DFT results

Be + Cr system (two neutral atoms in free space), lowest of the calculated electronic states
functional: scalar-relativistic r²SCAN
energy separation of the two lowest-lying electronic configurations found at an internuclear distance of 1.2 Å: 0.37 eV
energy separation of the two lowest-lying electronic configurations found at an internuclear distance of 1.4 Å: 0.32 eV
energy separation of the two lowest-lying electronic configurations found at an internuclear distance of 1.5 Å: 0.61 eV
energy separation of the two lowest-lying electronic configurations found at an internuclear distance of 1.6 Å: 0.23 eV
energy separation of the two lowest-lying electronic configurations found at an internuclear distance of 1.8 Å: 0.47 eV
energy separation of the two lowest-lying electronic configurations found at an internuclear distance of 2 Å: 0.90 eV

WO3 (space group P21/c), H on O's site, on the 4e site with 2 W neighbours at a mean 1.91 Å
functional: r²SCAN with HSE06 band edges
remark: a lower state may be missing; a further charge may be stable; this method missed its lab check
most positive thermodynamically stable charge state: 1 e
lowest stable charge state q: 0.00 e

wurtzite-type AlN with zinc substituted on 8.33% and silicon on 8.33% of the cation sites, (0001) monodomain film, in-plane biaxial strain -3%, a single quasi-random Al$_{40}$Zn$_4$Si$_4$N$_{48}$ configuration
functional: DFT-LDA
remark: not checked against measurements
stiffness coefficient C11: 440 GPa
stiffness coefficient C12: 187 GPa
stiffness coefficient C13: 121 GPa
stiffness coefficient C33: 457 GPa
stiffness coefficient C44: 97 GPa

SiICH3 adsorbed on Si-terminated C54-TiSi2(111)
functional: rev-vdW-DF2
net adsorbate charge (Bader partitioning of the electron density): -0.16 e
adsorption-induced work function change at a coverage of one adsorbate per 1.36 nm²: -0.05 eV
harmonic ν$_{max}$ of the adsorbate: 3023 1/cm

tetragonal niobium trialuminide (Al$_3$Nb) (space group I4/mmm, #139), randomly distributed substitutional Al on Nb sites, tetragonal D022, Nb-site defect fraction 48%, equivalent to 12.0 in every 100 lattice sites
functional: GGA-PBEsol
remark: a cell changed shape, which a film might not allow
typical nearest-neighbour Nb–Nb separation: 3.84 Å
typical d$_{NN}$(Nb→Al): 2.74 Å
typical nearest-neighbour Al–Al separation: 2.76 Å

Ir cluster with 6 atoms on Cu(111), non-reacted adsorption configuration
functional: RPBE
remark: the same calculation in r2SCAN+rVV10 missed its lab check; a larger cell may hold a lower, longer shape
energy of the heaped or upright form less the flat-lying form: 1.26 eV

a-InGaZnO$_4$ model prepared by cooling at 270 K/ps, Ga atom (bonded to 4 O; to 5 O without the defect; 3.66 Å from the defect) at an O vacancy (charge +2; the missing O was bonded to 1 In and 2 Zn; nearest metals Zn at 1.9 Å, Zn at 2.3 Å, In at 2.4 Å, Zn at 3.3 Å and In at 3.3 Å)
functional: r²SCAN
remark: such values missed their lab check; a learned potential made the glass
⁷¹Ga quadrupolar coupling constant C_Q: 27.8 MHz
electric field gradient asymmetry parameter: 0.20

antipolar orthorhombic (Pbca) HfO2 with Sr on 6.25% of the cation sites and compensating vacancies on 3.12% of the O sites, stress-free, one quasi-random Hf30Sr2O62 cell
functional: DFT-LDA
remark: not checked against measurements
shortest lattice parameter of the pseudocubic cell: 4.986 Å
middle pseudocubic lattice parameter: 5.076 Å
longest pseudocubic lattice constant: 5.156 Å

the gas-phase dissociative ionization e⁻ + NbCl5(OH2) → NbCl4(OH2)⁺ + Cl + 2 e⁻
functional: PBE0-D3(BJ)//ωB97X-D3(BJ)
remark: not checked against measurements
thermochemical reaction threshold ΔE(0 K): 10.32 eV

SiHOC(CH$_3$)(CHC(CH$_3$)(O))_ad → acac_ad + SiH_ad on RuSi(110) (CsCl prototype, Ru/Si termination), acac: acetylacetonate
functional: harmonic transition-state theory on r²SCAN+rVV10//rev-vdW-DF2
remark: the same calculation in rev-vdW-DF2 missed its lab check on barriers; close to its periodic image, so may depend on the cell's size
log10 of the rate constant of the forward reaction in s⁻¹ at 200 °C: 2.1
log10 of the rate constant of the forward reaction in s⁻¹ at 300 °C: 4.0
log10 of the rate constant of the forward reaction in s⁻¹ at 400 °C: 5.3
log₁₀(k_−1/s⁻¹), reverse step, per site with θ = 1 for each reacting adsorbate, T = 300 °C: 7.9

orthorhombic Ni$_5$Ga$_3$ (space group Cmmm, #65), upper face (111), I parallel to the (111) plane and ⊥ [1$\bar{1}$0], single grain, diffuse surfaces (p = 0), lattice parameters with a less than b
functional: r²SCAN + a Boltzmann size-effect model
remark: not checked against measurements; its bulk resistivity comes from a calculation that missed its lab check
resistivity at 295 K for a film thickness of 5 nm: 27.0 micro-ohm cm
resistivity at 295 K for a film thickness of 10 nm: 20.5 micro-ohm cm
resistivity at 295 K for a film thickness of 20 nm: 16.9 micro-ohm cm

alpha-aluminium oxide (space group R$\bar{3}$c, #167), O–O complex ($\mathrm{O_{i}}$–$\mathrm{O_{i}}$), q = +2, S = 1, approximate C1 symmetry
functional: r²SCAN on HSE06 geometries
integrated spin density summed over all Al sites: -0.02 electrons
integrated spin density summed over all O sites: 2.02 electrons

monoclinic hafnium dioxide (space group P2$_1$/c, #14), interstitial Hf ($\mathrm{Hf_{i}}$), charge -1, spin 1/2, about C1 symmetry, nucleus: O with 4 Hf at 2.10 to 2.26 Å, 3.26 Å from the atom with the most spin
functional: HSE
a$_{iso}$(¹⁷O): -20.0 MHz
¹⁷O axial hyperfine parameter b with A∥ = a + 2b: -4.54 MHz
quadrupolar coupling constant χ of oxygen-17: -1.06 MHz
asymmetry parameter η: 0.15
net spin within the atom's Voronoi cell: 0.064 electrons
l = 0 projected spin population in the atom's PAW sphere: 0.002 electrons

tBuNH2 adsorbed on bare RuAl(110), coverage 1.00 per nm², intact
functional: r²SCAN+rVV10
shortest interfacial N-Ru bond, adsorbate N to substrate Ru: 2.25 Å
largest-magnitude change in C-N bond length on adsorption (signed): 0.029 Å
largest-magnitude change in C-H bond length on adsorption (signed): 0.018 Å
largest change in C–C bond distance upon adsorption: -0.012 Å

a-In-Zn-O (cation ratio In:Zn = 1:3), O atom (bonded to 1 In and 3 Zn; to 1 In and 2 Zn without the defect; 3.77 Å from the defect) at interstitial H (charge -1; as a hydroxyl; nearest metals Zn at 2.4 Å, Zn at 2.4 Å, In at 2.5 Å, In at 2.6 Å and Zn at 3.4 Å)
functional: HSE06 on r²SCAN geometries
remark: such values missed their lab check; a learned potential made the glass; it may ionize in a larger cell; metals trap two of the electrons, and in HSE06 such forms are almost never as stable as charge +1
¹⁷O quadrupolar coupling constant C_Q: -2.25 MHz

monoclinic gallia, substitutional Sb on the Ga site ($\mathrm{Sb_{Ga}}$), octahedral Ga position, defect charge +2, N$_{defect}$ = 1 x 10^20 cm^-3, carrier scattering of phonons omitted
functional: PBEsol (partly with r²SCAN force constants) + T-matrix and Boltzmann transport
remark: the same calculation in r2SCAN missed its lab check on dopants that give free carriers; the defect's scattering is probably a little low
mean phonon-defect scattering rate τ⁻¹ at 1.5 THz from the force-constant perturbation V$_K$ alone: 0.73 ns⁻¹
mean phonon-defect scattering rate τ⁻¹ at 2 THz from the force-constant perturbation V$_K$ alone: 4.4 ns⁻¹
mean phonon-defect scattering rate τ⁻¹ at 3 THz from the force-constant perturbation V$_K$ alone: 19 ns⁻¹
mean phonon-defect scattering rate τ⁻¹ at 4 THz from the force-constant perturbation V$_K$ alone: 42 ns⁻¹
mean phonon-defect scattering rate τ⁻¹ at 6 THz from the force-constant perturbation V$_K$ alone: 58 ns⁻¹

Ir$_{65}$Si$_{35}$ as a non-crystalline solid, prepared by melt quenching, static atoms
functional: LDA + Kubo-Greenwood on PBEsol geometries
remark: the same calculation in r2SCAN missed its lab check on glasses; not fully relaxed; a learned potential made the glass
ρ(T → 0): 202 micro-ohm cm

Nb + Xe system (two neutral atoms in free space), lowest potential curve found, separated-atom asymptote set to zero
functional: scalar-relativistic MP2
remark: not checked against measurements
interatomic potential at 2.4 Å: 0.822 eV
interatomic potential at 2.6 Å: 0.171 eV
interatomic potential at 2.8 Å: -0.069 eV
interatomic potential at 3 Å: -0.135 eV

180° domain boundary on (10$\bar{1}$0) in wurtzite Al$_{0.500}$Sc$_{0.250}$Ga$_{0.250}$N, zigzag IDB*, single disorder realization, 216 sites
functional: LDA on r²SCAN+rVV10 geometries
remark: not checked against measurements
domain wall energy: 205 mJ/m²
mean ΔE$_{DW}$,mig (flat wall, single step): 373 mJ/m²

nonpolar orthorhombic Pbcn polymorph of HfO$_2$ at an In cation fraction of 18.8% and a compensating O-vacancy site fraction of 4.69%, fully relaxed Hf$_{26}$In$_6$O$_{61}$ supercell, one special quasi-random structure
functional: GGA-PBEsol
remark: not checked against measurements
relative energy with respect to the ferroelectric Pca2_1 phase: 93.7 meV per formula unit

amorphous In-Ga oxide (In:Ga = 1:1), O atom (bonded to 4 In at 2.15 to 2.24 Å), defect-free, quenched sample 4
functional: r²SCAN with semicore states
remark: such values missed their lab check; a learned potential made the glass
¹⁷O quadrupolar coupling constant C_Q: 2.70 MHz

cubic scandium trialuminide (Al$_3$Sc) (space group Pm$\bar{3}$m, #221), substitutional Li on the Al site ($\mathrm{Li_{Al}}$), chemical-potential range limited by precipitation of the pure elements or by vacancies forming spontaneously, without other compounds as competing phases
functional: r²SCAN
remark: not checked against measurements
E$_{sol}$(Li), Al-rich, μ_Li = E$_{bulk}$(Li): 0.31 eV
E$_{sol}$(Li), Sc-rich, μ_Li = E$_{bulk}$(Li): -0.34 eV

HCO(ads) → CH(ads) + O(ads) on NiAl(110) with mixed Al/Ni termination
functional: harmonic transition-state theory on RPBE//rev-vdW-DF2
log10 of the rate constant of the forward reaction in s⁻¹ at 200 °C: 4.6
log10 of the rate constant of the forward reaction in s⁻¹ at 300 °C: 6.0
log10 of the rate constant of the forward reaction in s⁻¹ at 400 °C: 7.0
log₁₀(k_−1/s⁻¹), reverse step, per site with θ = 1 for each reacting adsorbate, T = 300 °C: -0.9

reaction SiCl* + H* → HCl* + Si* on Si-terminated hexagonal MoSi2(10-11)
functional: r²SCAN+rVV10//rev-vdW-DF2
remark: the same calculation in rev-vdW-DF2 missed its lab check
ΔE‡ from the separately adsorbed reactants: 1.96 eV